## Sn2GeSeTe2 (P3m1, #156), (11-20) face, 6.4 Å thick layer
revTPSS results
EA: 4.16 eV

## ScSbSe2Te (R3m, #160), free-standing 2D crystal, 1L nanosheet
DFT-HSE06 results
remark: doubtful
EA: 4.63 eV

## Sn3S2Se4, Fe_{Sn} (next to 3 S and 3 Se) in a sheet, 1 in every 9 substituted
DFT-HSE06 results
EA: 5.18 eV

## diamond-cubic Ge (Fd-3m), (001) surface, 8.5 Å film, hydrogen-capped
DFT-PBEsol results
EA: 3.60 eV

## Be3ZnSTeSe2 (Cm, #8), (0 1 0) face, 11.4 Å thick layer
DFT (LDA) results
EA: 4.38 eV

## diaspore (HAlO2) (Pnma, #62), (0 1 0) face, 4.3 Å thick layer
DFT-PBE results
EA: 4.68 eV

## Sn2SSe3 (Pm, #6), free-standing 2D crystal, 2L
rev-vdW-DF2 results
remark: doubtful
EA: 5.62 eV

## Cs2HfS3 (P21/m, #11), (0 1 0) face, 5.8 Å thick layer
DFT-PBEsol results
EA: 2.46 eV

## YIn2GaN4 (Cm, #8), (0 1 0) face, 3.6 Å thick layer
DFT-r2SCAN results
EA: 2.50 eV

## InAl2P3 (Imm2, #44), (1 0 0) face, 4.0 Å thick layer
HSE06@PBE results
EA: 3.36 eV

## lithium iodide, slab model of the (110) surface, ≈11 Å thick, I → Br substitution at the outermost I sites
HSE06@PBE results
EA: 1.80 eV

## lithium indate (R-3m, #166), (11-20) face, 4.8 Å thick layer
DFT (LDA) results
EA: 4.28 eV